DFT results

| compound | symmetry | case | method | remark | result |
|---|---|---|---|---|---|
| Co$_{2}$Nb | P6$_{3}$/mmc, hexagonal | biaxially strained by -4.5% in the (10$\bar{1}$0) plane | PBEsol+DMFT | - | largest lasting moment of a d shell in the paramagnet 0.356 μB; largest instantaneous moment of a d shell 1.741 μB; mass enhancement of the quasiparticles 1.421 |
| CoCsBr$_{3}$ | Pm$\bar{3}$m, cubic | - | PBEsol+DMFT | not the ground state | largest lasting moment of a d shell in the paramagnet 2.926 μB; largest instantaneous moment of a d shell 2.940 μB |
| FeMn$_{2}$As | F$\bar{4}$3m, cubic | uniaxial strain ∥ [111]: +1% | PBEsol+DMFT | - | largest lasting moment of a d shell in the paramagnet 2.799 μB; largest instantaneous moment of a d shell 3.098 μB |
| NiPd$_{2}$Si$_{4}$ | C2/m, monoclinic | +1.6% [100] uniaxial strain, lateral dimensions fixed | PBEsol+DMFT | - | largest lasting moment of a d shell in the paramagnet 0.004 μB; largest instantaneous moment of a d shell 0.974 μB; mass enhancement of the quasiparticles 1.041 |
| PdMnSeS$_{3}$ | Cm, monoclinic | - | PBEsol+DMFT | - | largest lasting moment of a d shell in the paramagnet 3.208 μB; largest instantaneous moment of a d shell 3.441 μB |
| Fe$_{2}$CuAuO$_{4}$ | P$\bar{6}$m2, hexagonal | (0001) in-plane biaxial strain of +2.4%, no out-of-plane cell relaxation | PBEsol+DMFT | - | largest lasting moment of a d shell in the paramagnet 4.764 μB; largest instantaneous moment of a d shell 4.787 μB |
| WV$_{6}$ | R$\bar{3}$, rhombohedral | constrained to the Ta$_{6}$W lattice | PBEsol+DMFT | - | largest lasting moment of a d shell in the paramagnet 0.860 μB; largest instantaneous moment of a d shell 2.180 μB; mass enhancement of the quasiparticles 1.860 |
| Rh$_{3}$PtCo$_{4}$ | R3m, rhombohedral | - | PBEsol+DMFT | - | largest lasting moment of a d shell in the paramagnet 0.980 μB; largest instantaneous moment of a d shell 1.692 μB; mass enhancement of the quasiparticles 2.091 |
| Cu$_{3}$CdO$_{4}$ | Pm$\bar{3}$n, cubic | - | PBEsol+DMFT | - | largest lasting moment of a d shell in the paramagnet 0.816 μB; largest instantaneous moment of a d shell 0.932 μB |
| SnIn$_{2}$NiO$_{6}$ | R3, rhombohedral | - | PBEsol+DMFT | - | largest lasting moment of a d shell in the paramagnet 1.886 μB; largest instantaneous moment of a d shell 1.917 μB |
| BiIn$_{2}$Pd$_{4}$Zr$_{4}$Sb | I$\bar{4}$, tetragonal | biaxially strained by +0.5% in the (001) plane | PBEsol+DMFT | - | largest lasting moment of a d shell in the paramagnet 0.000 μB; largest instantaneous moment of a d shell 0.801 μB |
| NiPt$_{2}$Fe | P4/mmm, tetragonal | - | PBEsol+DMFT | - | largest lasting moment of a d shell in the paramagnet 2.820 μB; largest instantaneous moment of a d shell 2.983 μB |
| GaNi$_{2}$Y | P6$_{3}$/mmc, hexagonal | biaxially strained by -4.5% in the (0001) plane | PBEsol+DMFT | - | largest lasting moment of a d shell in the paramagnet 0.037 μB; largest instantaneous moment of a d shell 0.981 μB; mass enhancement of the quasiparticles 1.135 |
| MnLa$_{2}$CdO$_{6}$ | R$\bar{3}$, rhombohedral | - | PBEsol+DMFT | - | largest lasting moment of a d shell in the paramagnet 2.968 μB; largest instantaneous moment of a d shell 3.170 μB |
| inverse Heusler CoMn$_{2}$Ge | - | - | PBEsol+DMFT | - | largest lasting moment of a d shell in the paramagnet 2.795 μB; largest instantaneous moment of a d shell 3.114 μB |
| Cu$_{4}$Pt$_{2}$Ni | R3m, rhombohedral | - | PBEsol+DMFT | - | largest lasting moment of a d shell in the paramagnet 0.442 μB; largest instantaneous moment of a d shell 1.047 μB; mass enhancement of the quasiparticles 1.634 |
| Mo$_{2}$Sr$_{2}$CP$_{2}$ | C2/m, monoclinic | - | PBEsol+DMFT | - | largest lasting moment of a d shell in the paramagnet 0.258 μB; largest instantaneous moment of a d shell 1.758 μB; mass enhancement of the quasiparticles 1.198 |
| ScInGaTiO6 | R3 | on the lattice of ScInGaCrO6 | PBEsol+DMFT | - | largest lasting moment of a d shell in the paramagnet 0.950 μB; largest instantaneous moment of a d shell 1.321 μB |
| MoWSi$_{3}$C$_{5}$ | R3m, rhombohedral | - | PBEsol+DMFT | - | largest lasting moment of a d shell in the paramagnet 0.137 μB; largest instantaneous moment of a d shell 1.738 μB; mass enhancement of the quasiparticles 1.053 |
| Ni$_{2}$Mn | P2$_{1}$/m, monoclinic | - | PBEsol+DMFT | - | largest lasting moment of a d shell in the paramagnet 3.031 μB; largest instantaneous moment of a d shell 3.322 μB |
| HgFeCd$_{2}$Te$_{4}$ | Pmm2, orthorhombic | uniaxial strain ∥ [010]: +1.5% | PBEsol+DMFT | - | largest lasting moment of a d shell in the paramagnet 3.868 μB; largest instantaneous moment of a d shell 3.892 μB |
| Ga$_{8}$CuMnRh$_{6}$ | I4/mmm, tetragonal | - | PBEsol+DMFT | - | largest lasting moment of a d shell in the paramagnet 2.191 μB; largest instantaneous moment of a d shell 2.708 μB |
| TiCoF$_{6}$ | Fm$\bar{3}$m, cubic | constrained to the MnTiF$_{6}$ lattice | PBEsol+DMFT | - | largest lasting moment of a d shell in the paramagnet 2.920 μB; largest instantaneous moment of a d shell 2.935 μB |
| Sn$_{5}$MnV$_{2}$Si | C2, monoclinic | biaxially strained by +3.6% in the (001) plane | PBEsol+DMFT | - | largest lasting moment of a d shell in the paramagnet 3.113 μB; largest instantaneous moment of a d shell 3.341 μB |